β-Ga2O3 in C2/m, Cl_O-Li_Ga associate, charge +1, spin 1, on the Ga site with 4 O at a mean 1.84 Å and the O site with 3 Ga at a mean 1.91 Å, about Cs symmetry, nucleus: Ga with 4 O at 1.82 to 1.89 Å, 1.89 Å from the atom with the most spin, mean of 2 alike
functional: DD-PBE0 on HSE06 geometries
remark: the sign means little, as η is near 1
e²qQ/h for ⁶⁹Ga: -24.8 MHz

wurtzite GaN in P6_3mc, Mn_Ga-Zn_Ga associate, charge 0, spin 3/2, about Cs symmetry, nucleus: Ga with 4 N at 1.93 to 1.97 Å, 3.17 Å from the atom with the most spin, mean of 2 alike
functional: PBEsol on HSE06 geometries
e²qQ/h for ⁶⁹Ga: 10.8 MHz
spin-up minus spin-down electron count in the atom's Voronoi cell: 0.015 electrons